Calculated properties

| Formula | Case | Theory | Remark | Result |
|---|---|---|---|---|
| pristine (101) facet of anatase TiO2 | surface Ti atom (bonded to 5 O, and to Cl of the adsorbate; 0.7 Å below the adsorbate-free surface's top heavy atom; one of 2 alike) beside intact adsorbed AlCl3, coverage 0.86 per nm² | HSE06 ΔSCF on r2SCAN+rVV10 geometries | its lab check passed, but had no case like this; less sure for a transition metal in a compound | Ti 2p3/2 CLS relative to the substrate component -0.09 eV |
| NH2 adsorbed on Ru(0001) precovered with 11.8 F per nm² | 1.02 nm² cell | rev-vdW-DF2 | - | nearest-neighbour N_ads–Ru_surf distance 2.05 angstrom; longest nitrogen-hydrogen bond length in the adsorbate 1.04 angstrom |